Simulation summary

SrCu2Au3 (P6/mmm), element: Cu by r2SCAN, with a core hole → average Cu 2p3/2 core-electron binding energy (CEBE) in the core-hole approach 932.75 eV, range of Cu 2p3/2 core-level binding energies across sites 0.00 eV
Ti2NbN3 (P63/mmc) by isotropic Eliashberg theory in r2SCAN → isotropic Eliashberg T_c 4.2 K
K5(NO2)(OH)4 (P1) by HSE06+D3 → volume per atom 14 Å³/atom
CuTh2Te6 (Pm) by r2SCAN+rVV10 → volume per atom 31 Å³/atom